Simulation summary

- Ir1 Rh2, slab model of the (001) surface, about 11 Å thick: OFR2 E<sub>vac</sub> − E<sub>F</sub> 5.33 eV
- Ca5 H1 Sn3 in Fmmm, neutral vacancy on the hydrogen sublattice (V<sub>H</sub>), 36-atom cell: DFT-PBEsol electronic density of states near the Fermi level (within about 0.4 eV) 0.474 states/eV per atom
- Bi1 Rh4 Sb3 Sr2 in C222, neutral vacancy on the strontium sublattice (V<sub>Sr</sub>), 30-atom cell, from the pure elements: MACE-MPA-0 (machine-learned potential) E<sub>form</sub> 3.18 eV
- Au4 Ca1 Mg1 Y2 in R-3m, cadmium incorporated on the calcium sublattice (Cd<sub>Ca</sub>), 1 in 4: DFT-PBEsol electronic density of states near the Fermi level (within about 0.4 eV) 0.532 states/eV per atom
- In1 Zn1 Zr2, slab model of the (100) surface, about 11 Å thick ({110} on the underlying tetragonal axes), with Ga for the outermost In: DFT (r2SCAN) E<sub>vac</sub> − E<sub>F</sub> 3.76 eV
- K2 Li2 S4 Th1(010) surface in C2/m, 4.1 Å film: DFT-PBEsol specific surface energy 0.50 J m-2
- As2OS2 in C2/m: r2SCAN+D3(BJ) V/N 18.9 Å3/atom
- Cr1 N4 Ti2 Zr1 in I4/mmm: DFT-PBEsol electronic density of states near the Fermi level (within about 0.4 eV) 0.467 states/eV per atom, spin polarization P close to the Fermi level 13.36 %, largest local magnetic moment (spin contribution) 2.032 μB